First-principles data

BEEF-vdW on rev-vdW-DF2 geometries run on bare W(110), ordered monolayer of the alcohol C12H26O (R-OH → RO* + ½ H2, R = dodecyl), 4.04 molecules per nm², 2 per cell (remark: not checked against measurements) finished: reaction energy per molecule relative to the uncoated surface and gas-phase molecules (negative = favorable) = -2.00 eV, WF of the uncoated surface = 5.05 eV
r2SCAN+rVV10 on rev-vdW-DF2 geometries run on bare (-111) surface of the monoclinic polymorph of HfO2, ordered monolayer of the carboxylic acid C13H10O2 (R-COOH → RCOO* + H*, R = biphenyl-4-yl, H* on a surface anion), molecular coverage 2.29 nm⁻², 1 per periodic cell (remark: not checked against measurements) finished: reaction energy per molecule relative to the uncoated surface and gas-phase molecules (negative = favorable) = -3.38 eV
r2SCAN+rVV10 on rev-vdW-DF2 geometries run on clean Cu(111) single-crystal surface, ordered monolayer of the sulfonic acid C4H10O3S (R-SO3H → RSO3* + ½ H2, R = butyl), molecular coverage 5.21 nm⁻², 2 per periodic cell (remark: not checked against measurements) finished: reaction energy per molecule relative to the uncoated surface and gas-phase molecules (negative = favorable) = -1.48 eV, WF of the uncoated surface = 4.95 eV
BEEF-vdW on rev-vdW-DF2 geometries run on adsorbate-free α-Al2O3(0001), ordered monolayer of the phosphonic acid C2H7O3P (R-PO(OH)2 → RPO3H* + H*, R = ethyl, H* on a surface anion), molecular coverage 2.56 nm⁻², 1 per periodic cell (remark: not checked against measurements; protons moved, so the layer isn't quite the equation's product; includes a rearrangement of the surface) finished: reaction energy per molecule relative to the uncoated surface and gas-phase molecules (negative = favorable) = -4.18 eV